First-principles data

With rev-vdW-DF2, we obtain for Au substituting for Ga (AuGa) in tetragonal LaCu2GaGe in I4mm (on 1 of 5 sublattice sites) an average DOS within approximately ±0.4 eV of the Fermi level of 0.429 states/eV per atom. With r²SCAN, we obtain for tetragonal MoCoRhCu in I-4m2 an average DOS within approximately ±0.4 eV of the Fermi level of 0.661 states/eV per atom, an arithmetic mean of the Voigt and Reuss shear moduli of 99.86 GPa, a VRH Young's modulus of 265.5 GPa, an energy of mixing ΔE_mix (reference states: MoRh2Cu and MoCo2Cu, both in space group I4/mmm) of 20.45 meV/atom, a ν (Hill average) of 0.329 and a longitudinal sound velocity vl (polycrystalline) of 6.103 km/s. Calculations on neutral N in an interstitial position (N_i) in orthorhombic Ni5Si in Cmmm (simulation box of 36 atoms) with r²SCAN yield an average DOS within approximately ±0.4 eV of the Fermi level of 0.824 states/eV per atom, a spin polarization near the Fermi level of -32.95 % and a max. atomic spin moment ms of 0.371 μB. With PBEsol, we obtain for a neutral Se-on-vanadium antisite (Se_V) (site 1 of 3) in monoclinic V5Se8 in C2/m (simulation box of 26 atoms) an average DOS within approximately ±0.4 eV of the Fermi level of 0.677 states/eV per atom, a spin polarization near the Fermi level of 13.98 %, a net μ_spin per cell of 3.095 μB and a max. atomic spin moment ms of 1.403 μB. With vdW-DF2, we obtain for In substituting for Ga (InGa) (4-fold site) in orthorhombic Sr2Au4Ga3Ge in C222 (on 1 of 9 sublattice sites) (remark: doubtful: it relaxed to a cell whose proportions differ from the given one's by over 8%) an average DOS within approximately ±0.4 eV of the Fermi level of 0.494 states/eV per atom. Calculations on a neutral native Mg interstitial (Mg_i) in tetragonal MgLa2Au3Ga4 in P-4m2 (simulation box of 30 atoms) with PBEsol yield an average DOS within approximately ±0.4 eV of the Fermi level of 0.434 states/eV per atom. Calculations on a neutral Mn-on-As antisite (MnAs) in tetragonal RbMnAs in P4/nmm (simulation box of 24 atoms) with PBEsol (remark: doubtful: this method may have relaxed the cell to another structure than the given one) yield an average DOS within approximately ±0.4 eV of the Fermi level of 0.681 states/eV per atom, a spin polarization near the Fermi level of 7.20 %, a net μ_spin per cell of 1.97 μB and a max. atomic spin moment ms of 3.227 μB. With BEEF-vdW, we obtain for trigonal Ge9Si2C in P3m1 an average DOS within approximately ±0.4 eV of the Fermi level of 0.092 states/eV per atom.